First-principles data

Compound; Symmetry; Case; Theory; Result
L12 MnNi3; -; biaxially strained by +1.6% in the (001) plane; MEAM (force field); "energy relative to the unstrained cell 3.584 meV/atom; mean in-plane stress, positive in tension 3.116 GPa"
Ba2SnPbO6; C2/m, #12; uniaxially strained by -2% along [100]; MACE-MPA-0 (machine-learned potential); "energy relative to the unstrained cell 3.205 meV/atom; uniaxial stress, positive in tension -3.322 GPa"
SrLu2S2H4; I4/mmm, #139; uniaxially strained by +1% along [100]; AM05; "energy relative to the unstrained cell 0.636 meV/atom; uniaxial stress, positive in tension 1.426 GPa"
K2Cd2OSe2; C2/m, #12; under biaxial strain of +3% in the (010) plane, other dimensions fixed; MS-PBEl; "energy relative to the unstrained cell 7.387 meV/atom; mean in-plane stress, positive in tension 1.419 GPa"